DFT results

Calculations on the band of the rock of CH3 bonded to Si (18 modes per cell) on (111) face of silicon with one CH3 grafted onto each outermost silicon atom (lateral cell size 1.2 nm²) with r²SCAN+rVV10 yield an intensity-weighted band centre (harmonic) of 760 cm^-1 and a harmonic wavenumber ν̃ of the deuterated analogue (D instead of H) of 593 cm^-1.